DFT results

Crystal  System  Functional  Remark  Result
methyl-functionalized amorphous SiO2 (model of SiOCH) with 2.8 Si-CH3/nm² and 1.4 OH/nm²  reaction [C4H9O3P]H* + Ru(EtCp)2 → [C4H9O3P]Ru(EtCp)* + EtCpH (Ru(EtCp)2 = bis(ethylcyclopentadienyl)ruthenium) at a full inhibitor layer of butylphosphonic acid (bound by BuPO3H2 + OH* → PC4H10O3* + H2O; 0.7 per nm²), supercell area of 1.45 nm²  r²SCAN+rVV10  one patch of a glass that a learned potential made; the slab may have a lower form  Bader charge of the reacting H atom at the transition state 0.49 e; Bader charge of the reacting Ru atom at the transition state 0.79 e; Bader charge of the reacting C atom at the transition state -0.19 e
Ge(GeH3)2(OH)-GeH3 + F⁻ reaction in water (Ge-Ge cleavage, Ge cluster model)  3 extra explicit H2O, [etchant] = 1 M, direct route, no adduct  LC-ωPBE-D3(BJ)/SMD//B3LYP-D4  this method missed its lab check; ωB97M-V's barriers for Ge and SiGe are far above those from measured etch rates  Gibbs energy barrier at 25 °C (largest rise from the reactants or any minimum reached first) 143.0 kJ/mol; log10 of the Eyring rate per bond in s⁻¹ (25 °C, 1 mol/L of etchant) -12.3
cubic diamond (carbon)  Fe in an interstitial position (Fe(i)), defect charge -2, carrier-phonon scattering not included  PBEsol (partly with r²SCAN force constants) + T-matrix and Boltzmann transport  the same calculation in r2SCAN missed its lab check on dopants that give free carriers; from a small supercell, whose images affect the defect strongly  threshold defect concentration (lowering the lattice thermal conductivity at 300 K by 10%) 8.5e+17 cm⁻³; threshold defect concentration (lowering the lattice thermal conductivity at 300 K by 50%) 1.1e+19 cm⁻³
clean molybdenum (110) surface  reaction Mo(MeCp)(CO)2(NO) → O* + C8H7MoNO2* (Mo(MeCp)(CO)2(NO) = dicarbonyl(methylcyclopentadienyl)(nitrosyl)molybdenum) at a full inhibitor layer of butanethiol (bound by BuSH → C4H9S* + ½ H2; 5.9 per nm²), less one molecule per cell,, supercell area of 1.54 nm²  rev-vdW-DF2//r²SCAN+rVV10  not checked against measurements; the inhibitors move aside, over an unknown barrier  reaction energy (from the separated reactants to the adsorbed products) -3.98 eV
interstitial O in amorphous In-Ga oxide (In:Ga = 1:2)  at a site where it rests at charge 0 as a peroxide ion, with O bonded to Ga at 1.82 Å, and O bonded to Ga at 1.81 Å, Ga at 2.22 Å  HSE06 (relaxed in HSE06)  a learned potential made the glass; not checked against measurements, and a related check on crystals missed; one site in one model; includes a lasting rearrangement of the glass  transition level above valence band (0/-2) 1.40 eV
CHCCHCCF2_ads → CCCHCCF2_ads + H_ads on aluminum-terminated theta-phase CuAl2(001)  -  rev-vdW-DF2  this method missed its lab check  activation barrier from the adsorbed reactant 1.42 eV; energy of the transition state relative to the gas-phase reactant -2.46 eV
a-SiN:H with 20 at.% H (Si44N62H26 model)  reaction Si-N + CH3OH → Si-OCH3 + H-N of one molecule with one Si-N bond, at one 1.79 Å bond picked for a low transition state and for a low product, with the attacked Si bonded to 1 H and 3 N, and the leaving N to 1 H and 2 Si at angles of 109° and 136° to the bond  r²SCAN+rVV10  the glass is a bond-switching model; the molecule falls apart with next to no barrier; includes a lasting rearrangement of the glass  zero-point correction to the reaction energy (from the free gas and the empty glass) 0.11 eV
the gas-phase dissociative electron attachment e⁻ + SnH(SiH3) → Sn(SiH3) + H⁻  -  B2GP-PLYP-D3(BJ)//ωB97X-D3(BJ)  not checked against measurements  thermochemical threshold energy at 0 K 1.96 eV
Ru(0001)-(1×1)-H with H in fcc sites  HfCl4 adsorbed, 1.01 nm² slab cell, gas phase at 10 Pa  transition-state theory on r²SCAN+rVV10  not checked against measurements; another reaction may be faster  log10 of the equilibrium fractional coverage by the intact molecule, ignoring reactions (250 °C) -8.2
oxygen vacancy near the Al2O3/Si(001) interface  in amorphous Al2O3, 4.3 Å from interface 1 (Al2O3 on the top Si(001) surface), site bonded to 3 Al  HSE06  one site in one model; a metastable level; includes a wider rearrangement of the stack; an unsure charge correction; this method missed its lab check  transition level above valence band of Si (+1/0) 0.90 eV; transition level below conduction band of Si (+1/0) 0.23 eV; transition level above valence band of amorphous Al2O3 (+1/0) 3.43 eV; transition level below conduction band of amorphous Al2O3 (+1/0) 2.00 eV
a-GaZnO (Ga:Zn = 1:2)  O atom (bonded to 1 Ga and 2 Zn; 3.54 Å from the defect) at an O vacancy (charge 0; the missing O was bonded to 2 Ga and 1 Zn; nearest metals Ga at 1.5 Å, Ga at 1.6 Å, Zn at 2.0 Å, Zn at 2.7 Å and Zn at 3.6 Å)  r²SCAN  such values missed their lab check; a learned potential made the glass  quadrupole coupling C_Q of ¹⁷O 5.14 MHz; field-gradient asymmetry η 0.11
a-InGaZnO (In:Ga:Zn = 2:1:1)  Ga atom (neighbours O at 1.84, 1.86 and 1.95 Å; nearest metal Zn at 2.83 Å; 1.81 Å from the defect) with the most spin in its sphere at an O vacancy (charge +1; the missing O was bonded to 1 Ga and 2 Zn; nearest metals Ga at 1.8 Å, Zn at 2.0 Å, Zn at 2.8 Å, Zn at 3.0 Å and Zn at 3.3 Å)  LAK on r²SCAN geometries  a learned potential made the glass; this form is never the stable one in HSE06  net s spin on the atom (in its PAW sphere) 0.118 electrons; net p spin on the atom (in its PAW sphere) 0.116 electrons; net d spin on the atom (in its PAW sphere) 0.003 electrons
gas-phase reaction SbMe2(NH2) → SbMe2 + NH2  -  a collision-limit estimate on ωB97M-V//PBE0-D3(BJ)  not checked against measurements  log10 of an upper bound on the high-pressure rate constant in s⁻¹ (200 °C) -12.6; log10 of an upper bound on the high-pressure rate constant in s⁻¹ (300 °C) -7.3; log10 of an upper bound on the high-pressure rate constant in s⁻¹ (400 °C) -3.7
bare W(110)  bis(cyclopentadienyl)dihydridomolybdenum adsorbed on a full inhibitor layer of bis(dimethylamino)dimethylsilane (bound by SiMe2(NMe2)2 → SiC4H12N* + C2H6N*; 1.3 per nm²), less one molecule per cell,, 1.48 nm² cell  r²SCAN+rVV10  -  shortest distance from the molecule's C to the surface's W 2.11 Å; shortest distance from the molecule's Mo to the surface's W 2.58 Å; height of the precursor's Mo above the undisturbed layer's top heavy atom -1.4 Å; net Bader charge of the adsorbed molecule -1.95 e
an O vacancy near the interface of amorphous Al2O3 on amorphous InGaZnO4  0.4 Å into the amorphous Al2O3 from interface 2, at a site bonded to 2 Al + 2 In, Fermi level at the VBM of amorphous InGaZnO4, against O2 molecules  r²SCAN  one site in one model; not checked against measurements  formation energy (charge +1) 3.52 eV; formation energy (charge 0) 5.19 eV
hcp Ru(0001) / 2 atomic planes of bcc Mo(110) / hcp Ru(0001) junction  bottom-to-top order, 15:14:15 commensurate interface supercell (surface cells per layer), max. strain 1.8%, layer-to-layer twist of close-packed rows 11°, then 11°  r²SCAN  an idealized interface  interlayer spacing (between the Mo and the upper Ru) 2.28 Å; shortest Mo-Ru distance (between the Mo and the upper Ru) 2.45 Å